When Cl-for-Si substitution at the Ru(0001)/Si-terminated CoSi2(111) CSL interface (area per solute 0.86 nm², surface cell ratio 7:13, relative rotation 5.2°, residual Ru strain 2% / 2%) is calculated with RPBE (remark: not checked against measurements; an idealized interface, with no sites tried inside the Ru), the energy change on moving the solute from a substitutional site in bulk CoSi2 to the most stable segregation site is -0.19 eV.